First-principles data

crystal & space group & functional & remark & ΔH$_{f}$ [eV/atom] \\
\hline
tetragonal Hf$_{2}$CaSrO$_{6}$ & No. 123 & MACE-MPA-0 (machine-learned potential) & - & -3.5 \\
Ga6AlN7 & C2/m & DFT (PBE) & - & -0.1 \\
HfZr2TiO8 & Amm2 & SevenNet-l3i5 (machine-learned potential) & - & -3.2 \\
monoclinic Bi$_{2}$AuMg$_{4}$Sb$_{3}$ & No. 6 & DFT (PBE) & - & -0.1 \\
PbAl2HfO6 & P4/mmm & DFT (PBE) & - & -2.5 \\
hexagonal TaBiSe$_{4}$ & No. 187 & PET-MAD-S 1.6 (machine-learned potential) & doubtful: it includes the strain energy of another functional's geometry & -0.4 \\
rhombohedral CuAg$_{2}$Co & No. 160 & DFT-LDA & - & 0.3 \\
cubic Ag$_{2}$SeBr$_{6}$ & No. 225 & DFT (PBEsol) & - & -0.1 \\
hexagonal ZnLi$_{6}$S$_{4}$ & No. 186 & DFT (PBEsol) & - & -1.2 \\
trigonal Bi$_{4}$SeS & No. 156 & PET-OMAD-S (machine-learned potential) & doubtful: it includes the strain energy of another functional's geometry & -0.2 \\
orthorhombic Zn$_{3}$MgS$_{4}$ & No. 31 & PBE+D3(BJ) & doubtful: it includes the strain energy of another functional's geometry & -1.0 \\
hexagonal AlYLa$_{2}$O$_{6}$ & No. 187 & r2SCAN meta-GGA & - & -3.6 \\